DFT-PBEsol run on BiTeS (space group C2/m, monoclinic) finished: shortest S–neighbor distance in the first coordination shell = 2.688 Å, d_max from S to its first coordination shell = 2.999 Å
r2SCAN+rVV10 run on ordered Hf₀.₂Ti₀.₈S₂ (space group C2/m, monoclinic) finished: shortest S–neighbor distance in the first coordination shell = 2.402 Å, d_max from S to its first coordination shell = 2.527 Å
DFT-r2SCAN run on PbSnSSe (space group P2/m, monoclinic) finished: shortest S–neighbor distance in the first coordination shell = 2.965 Å, d_max from S to its first coordination shell = 3.036 Å
DFT-HSE06 run on Pb₃ZnSTe₂Se (space group Pm, monoclinic) finished: shortest S–neighbor distance in the first coordination shell = 2.775 Å, d_max from S to its first coordination shell = 2.822 Å
r2SCAN+D3(BJ) run on Sn2PtS4Se2 (space group C2/m) finished: shortest S–neighbor distance in the first coordination shell = 2.387 Å, d_max from S to its first coordination shell = 2.591 Å
DFT-HSE06 run on Cs₂Cd₂SSe₂ (space group C2/m, monoclinic) finished: shortest S–neighbor distance in the first coordination shell = 2.489 Å, d_max from S to its first coordination shell = 2.489 Å
DFT-HSE06 run on monoclinic Cu₂SiS₃ finished: shortest S–neighbor distance in the first coordination shell = 2.088 Å, d_max from S to its first coordination shell = 2.385 Å
DFT-r2SCAN run on Ag₂CdSnS₄ (space group Pm, monoclinic) finished: shortest S–neighbor distance in the first coordination shell = 2.385 Å, d_max from S to its first coordination shell = 2.752 Å